DFT results

A recoiling Si atom in SiO<sub>2</sub> (α-quartz type, PKA coordinated by 4 O, 180-atom supercell, 0 K, recoil direction [-0.41 0.18 0.24 -1], 51° from the direction to a bonded neighbor, impact parameter 1.2 Å with the O atom 1.1 Å ahead, PKA energy 32.6 eV, single trajectory) was studied in r2SCAN meta-GGA (remark: not checked against measurements), where its maximum potential energy along the trajectory relative to the perfect crystal equals 24.64 eV. Within r2SCAN meta-GGA, a recoiling P atom in cubic GaP in F-43m (PKA bonded to 4 Ga, 144-atom supercell, T = 0 K, recoil about 3° off [100] and 52° from the direction to a bonded neighbor, impact parameter 1.8 Å with the Ga atom 4.2 Å ahead, single trajectory at a PKA energy of 13.1 eV) (remark: not checked against measurements) is found to have a maximum potential energy along the trajectory relative to the perfect crystal of 11.00 eV.